According to PET-MAD-S 1.6 (machine-learned potential), orthorhombic GeS (Pnma) (remark: doubtful: it includes the strain energy of another functional's geometry) has an energy relative to the rock-salt phase of -92.79 meV per atom. According to optB86b-vdW, CsCl-type LiCl has an energy relative to the rock-salt phase of 285.6 meV per atom. At the MACE-MPA-0 (machine-learned potential) level, GeSe (P63mc) (remark: doubtful: it includes the strain energy of another functional's geometry) shows an energy relative to the rock-salt phase of 118.5 meV per atom. At the SevenNet-0 (machine-learned potential) level, h-BN-type MgO shows an energy relative to the rock-salt phase of 51.93 meV per atom. According to PET-OMAD-S (machine-learned potential), BaS (P63/mmc) (started as NiAs type) has an energy relative to the rock-salt phase of 97.26 meV per atom. At the PET-OMat-S (machine-learned potential) level, GeTe (P63/mmc) (remark: doubtful: it includes the strain energy of another functional's geometry) shows an energy relative to the rock-salt phase of 39.87 meV per atom. At the PBE+U level, CuCl (P4/nmm) shows an energy relative to the rock-salt phase of -81.19 meV per atom. At the r²SCAN+D4 level, zincblende CdTe (F-43m) (remark: doubtful: it includes the strain energy of another functional's geometry) shows an energy relative to the rock-salt phase of -143.1 meV per atom.